| Crystal | Space group | Theory | Result |
|---|---|---|---|
| cubic H6IrK2Tl | Fm-3m, No. 225 | r2SCAN | atomic volume 14.1 Å³ per atom |
| BaZn(CO3)2 | R-3c | PBE | E_form -1.83 eV per atom |